First-principles data

Compound; Case; Method; Remark; ΔVm (> 0 if the migration barrier rises under compression) [Å³]
4H-silicon carbide; molybdenum diffusing interstitially, path: the lowest for long-range travel within one plane, charge +1; HSE06; "a rival form or path lies close; not checked against measurements"; 4.9